Crystal  Space group  System  Theory  Remark  Result
monoclinic Hg1 Se2 Zn1  Cm, #8  -  DFT-PBEsol  -  shear modulus (VRH average) 19.17 GPa; isotropic Young's modulus in the Voigt–Reuss–Hill (VRH) scheme 51.66 GPa; maximum phonon frequency at Γ (simulation cell) 208.4 1/cm; energy relative to the composition-weighted average of ZnSe and HgSe in their P63mc forms 20.39 meV atom⁻¹; ν (Hill average) 0.347; longitudinal acoustic velocity (polycrystalline average) 3.442 km s⁻¹
Sc8BiSb3S4  Fmm2  -  r2SCAN+SOC  -  N(E) within ~0.4 eV of E_F 0.473 states/eV per atom
rhombohedral Al6 Ga1 Sb7  R3m, #160  neutral Sb vacancy (site 6 of 7), 42-atom supercell  hybrid DFT (HSE06)  doubtful  cell spin magnetic moment 0.500 Bohr magnetons; maximum local spin moment 0.076 Bohr magnetons
tetragonal Au1 Co2 Zr2  P4/mbm, #127  -  EAM (force field)  doubtful: it relaxed to a cell whose proportions differ from the given one's by over 8%  shear modulus (VRH average) 33.59 GPa; isotropic Young's modulus in the Voigt–Reuss–Hill (VRH) scheme 93.77 GPa; C11 180.8 GPa; C12 119.3 GPa; C13 147.4 GPa; C33 167.0 GPa
tetragonal Al1 Co1 Pt1 Ti1  I-4m2, #119  substitutional vanadium on the Ti site, sublattice concentration 1/8  DFT-PBEsol  -  ΔE_sub 1.1 eV
(001) cubic Co1 P1 Te1 surface  P213, #198  t_film = 8.6 Å  mTASK  -  E_vac − E_CBM 4.2 eV
(010) orthorhombic Cd2 Hg1 Te3 surface  Pmn21, #31  t_film = 13.8 Å  DFT (LDA)  -  calculated electronic band gap 1.0 eV
stannite Cu2HgGeS4  -  substitutional As on the Hg site, sublattice concentration 1/4  DFT (r2SCAN)  -  a-axis length 5.573 angstrom; cell parameter along the c axis 10.27 angstrom; avg. dopant–NN distance (4 neighbors) 2.520 angstrom; volume change per atom 0.159 %
tetragonal Au3 Pd4 Ti1  I4/mmm, #139  neutral H interstitial, 32-atom simulation cell, with respect to the elemental phases  r2SCAN+SOC  doubtful: it includes the strain energy of another functional's geometry  defect formation energy 0.4 eV
orthorhombic vanadium diselenide (VSe2)  Cmcm, #63  -  rVV10  -  a-axis length 3.378 angstrom; cell length b 5.851 angstrom; cell parameter along the c axis 12.80 angstrom; density 5.484 g/cc; average distance from each atom to its closest neighbor 2.526 angstrom; average distance d_avg from V to the 6 nearest atoms 2.526 angstrom
monoclinic Al5 As5 In1 Sb1  Pm, #6  substitutional Si on the As site (site 2 of 5), sublattice concentration 1/20  hybrid DFT (HSE06)  doubtful: it includes the strain energy of another functional's geometry  ΔE_sub 2.1 eV
(110) monoclinic Cu2 Fe1 Sc8 surface  C2/m, #12  t_film = 13.4 Å  DFT-PBEsol  -  WF 3.2 eV
NbW3Mo2  P4/mmm  neutral W vacancy (next to 4 Mo and 4 W), 24-atom cell  SCAN+rVV10  -  N(E) within ~0.4 eV of E_F 0.619 states/eV per atom
rhombohedral Co4 Ga3 Mg1  R-3m, #166  -  hybrid DFT (HSE06)  -  N(E) within ~0.2 eV of E_F 0.179 states/eV per atom
rhombohedral La2 Mg1 Mn1 O6  R-3, #148  substitutional Cu on the Mg site, sublattice concentration 1/4  hybrid DFT (HSE06)  doubtful: it includes the strain energy of another functional's geometry  ΔE_sub 4.9 eV
trigonal Ag1 F6 Pt1  P-31c, #163  neutral Ag vacancy, 48-atom supercell  DFT-PBEsol  -  N(E) within ~0.4 eV of E_F 0.815 states/eV per atom